Computed values

bare W(110) surface, surface W atom (bonded to H and 10 W; level with the adsorbate-free surface's top heavy atom; one of 7 alike) beside the adsorbed product of the step SiH2* → SiH* + H* (earlier: SiH4 dissociates at its bond to H, then the fragment gives H to the face), coverage 0.88 per nm²
functional: r2SCAN on r2SCAN+rVV10 geometries
remark: the product may have lower forms
Bader effective charge of tungsten in the ground state: 0.10 e
Bader atomic charge q(W) in the core-hole final state, hole charge counted: -0.48 e
peak-to-peak variation of the initial-state tungsten 4f7/2 shift among like atoms: 0.12 eV